Simulation summary

compound; space group; system; method; ξ_0 (clean limit) [nm]; superconducting gap variation across the Fermi surface (r2SCAN, SOC-corrected where applicable) [%]; r2SCAN λ⟨ω²⟩ with spin-orbit correction where applied [meV²]
TiTa3; Pm-3n; spin-orbit: if heavy; Eliashberg theory (on r²SCAN's linear response, with PBEsol's spin-orbit correction); 42; 42; 166
tetragonal titanium niobium telluride (TiNbTe); P4/nmm, no. 129; spin-orbit: if heavy; Eliashberg theory (on r²SCAN's linear response, with PBEsol's spin-orbit correction); 151; 97; 215
rhombohedral Zr₈Re intermetallic; R3̄, no. 148; spin-orbit: if heavy; Eliashberg theory (on r²SCAN's linear response, with PBEsol's spin-orbit correction); 10; 22; 220
HfTi2Nb4Mo; R-3m; spin-orbit: if heavy; Eliashberg theory (on r²SCAN's linear response, with PBEsol's spin-orbit correction); 9; 22; 384